- TiAu2Cd (No. 225): DFT (PBEsol) compression modulus 147 GPa
- DyCo3B2 (P6/mmm): r2SCAN meta-GGA compression modulus 214 GPa
- ErRe2SiC (Cmcm): r2SCAN meta-GGA compression modulus 223 GPa
- Rb3TmU3O12 (R-3m): r2SCAN meta-GGA compression modulus 131 GPa